gas-phase proton-transfer reaction SnCl2F2 + HF → SnClF3 + HCl; ωB97X-D3(BJ); Sn-Cl distance (reacting bond in the first reactant): 2.26 Å; Sn-Cl Mayer bond order (reacting bond in the first reactant): 1.07; Hirshfeld charge on the Sn in the first reactant: 0.75 e; H-F distance (reacting bond in the second reactant): 0.93 Å; H-F Mayer bond order (reacting bond in the second reactant): 0.97